Calculated properties

Task: estimate the r²SCAN result for a S dopant on a P site (next to 4 Al) in In2Al3P2As3 [Cm] (1 out of 6).
Answer: substitution energy 0.53 eV

Task: estimate the r2SCAN+SOC result for a S dopant on an As site in Cu2HfAs2 [P-3m1] (1 out of 18) (remark: doubtful: it includes the strain energy of another functional's geometry).
Answer: substitution energy -0.15 eV

Q: What does mBEEF give for Sn substituting for Al in InAlTe3 [R3m] (1 in 7) (remark: doubtful: it includes the strain energy of another functional's geometry)?
A: The substitution energy is -0.27 eV.

Task: estimate the GAM result for a Li dopant on a Ge site in Zr3GeO8 [I-42m] (1 out of 4) (remark: doubtful: it includes the strain energy of another functional's geometry).
Answer: substitution energy 6.46 eV

Q: What does r2SCAN+rVV10 give for an Y dopant on a Ca site in CaScNi2Al4 [Amm2] (1 out of 4)?
A: The substitution energy is -0.94 eV.

Q: What does r2SCAN+D3(BJ) give for a P dopant on a Se site (site 1 of 4) in 6R-tantalum(IV) selenide [R3m] (1 out of 16)?
A: The substitution energy is 0.87 eV.

Q: What does GGA-PBEsol give for a Mn dopant on a Pd site (12-fold site) in Pd5AgSe [P4/mmm] (1 out of 20)?
A: The substitution energy is 0.19 eV.

Task: estimate the HSE result for Al substituting for Ge in La2Rh3Ge [P63/mmc] (1 in 6).
Answer: substitution energy -0.25 eV

Q: What does GGA-PBEsol give for a Ga dopant on a Ge site in BaAg2GeSe4 [I222] (1 out of 4)?
A: The substitution energy is -0.71 eV.

Task: estimate the r2SCAN+D3(BJ) result for P substituting for Te (site 8 of 8) in TiHf2NbTe8 [P1] (1 in 16).
Answer: substitution energy 0.28 eV

Q: What does HSE give for a Zn dopant on a Ga site in Sc5Ga2Te [Fmmm] (1 out of 8)?
A: The substitution energy is 0.72 eV.

Task: estimate the HSE result for a Sb dopant on a vanadium site in α-divanadium pentoxide (1 out of 8).
Answer: substitution energy 5.11 eV

Task: estimate the r²SCAN result for a Br dopant on a F site (site 3 of 6) in a sheet of Nb2AgF12 (1 out of 24).
Answer: substitution energy 1.47 eV

Task: estimate the r2SCAN+rVV10 result for an Al dopant on a Ga site in Mo3GaSe3 [P63/m] (1 out of 4).
Answer: substitution energy 0.72 eV

Task: estimate the PBEsol+D3(BJ) result for a P dopant on a Te site (site 1 of 2) in Al2Te2BrI [Cm] (1 out of 12) (remark: doubtful: it includes the strain energy of another functional's geometry).
Answer: substitution energy 1.37 eV

Task: estimate the TM result for an Al dopant on a Ge site (5-fold site) in LaNiGe3 [I4mm] (1 out of 15) (remark: doubtful: it includes the strain energy of another functional's geometry).
Answer: substitution energy 0.24 eV

Q: What does MACE-MPA-0+D3(BJ) (machine-learned potential) give for Ge substituting for Sn (site 2 of 2) in Sn2PtS3Se3 [P3m1] (1 in 8)?
A: The substitution energy is 0.68 eV.

Q: What does GGA-PBEsol give for a Hf dopant on an In site in CuAu-ordered copper indium disulfide [P-4m2] (1 out of 8)?
A: The substitution energy is -0.97 eV.

Task: estimate the MACE-MPA-0 (machine-learned potential) result for a Cu dopant on a Ni site in ZrNiSi2 [Cmcm] (1 out of 8).
Answer: substitution energy 1.25 eV

Task: estimate the PET-OMat-S (machine-learned potential) result for a P dopant on a S site (next to 2 Cr and 1 Sb) in CrSbS3 (chromium antimony trisulfide) [Pnma] (1 out of 24).
Answer: substitution energy 1.17 eV

Q: What does SOGGA give for In substituting for Ge in SnGeSi6 [Amm2] (1 in 4) (remark: doubtful)?
A: The substitution energy is 0.79 eV.

Task: estimate the HSE06+D3(BJ) result for N substituting for Se (next to 2 Ti and 1 Zr) in ZrTiSe4 [P2/m] (1 in 16).
Answer: substitution energy 1.05 eV

Task: estimate the rev-vdW-DF2 result for a Ga dopant on a Cu site in SrCu2O2 [Fddd] (1 out of 12) (remark: doubtful: it includes the strain energy of another functional's geometry).
Answer: substitution energy 0.12 eV

Q: What does HSE give for an Ag dopant on a Zn site in Sr4Zn2AlSi5 [P-6m2] (1 out of 6) (remark: doubtful: the cells may differ in a second way, such as a distortion that only some of them made, so their differences needn't come from the stated change)?
A: The substitution energy is 0.35 eV.

Q: What does PET-MAD-S 1.6 (machine-learned potential) give for an As dopant on a Ge site in GeSi11 [C222] (1 out of 4)?
A: The substitution energy is 0.05 eV.

Q: What does HSE give for Bi substituting for Hf (3-fold site) in Hf8C4N [R-3m] (1 in 16)?
A: The substitution energy is 4.49 eV.

Q: What does HSE give for a Mn dopant on a Nb site (12-fold site) in Be2Nb3 [P4/mbm] (1 out of 18) (remark: doubtful: it includes the strain energy of another functional's geometry)?
A: The substitution energy is 1.81 eV.

Task: estimate the r²SCAN result for Mg substituting for Zn (next to 4 Nb and 8 Zn) in ZrNbZn6 [P4/mmm] (1 in 24).
Answer: substitution energy 0.43 eV

Task: estimate the r²SCAN result for a Ta dopant on a Nb site in TiNb2Mo3 [P4/mmm] (1 out of 8).
Answer: substitution energy -0.10 eV

Q: What does HSE06+D3(BJ) give for a Ti dopant on a Ga site in GaS (gallium monosulfide) [R-3m] (1 out of 14) (remark: doubtful: it includes the strain energy of another functional's geometry)?
A: The substitution energy is 0.22 eV.

Task: estimate the OFR2 result for a Pb dopant on an As site (next to 6 Hf) in Hf3ZrBi2As2 [P3m1] (1 out of 8) (remark: doubtful: it includes the strain energy of another functional's geometry).
Answer: substitution energy 2.76 eV

Task: estimate the r2SCAN+SOC result for Cl substituting for B in Ta3B2 [P4/mbm] (1 in 12) (remark: doubtful: it includes the strain energy of another functional's geometry).
Answer: substitution energy 3.97 eV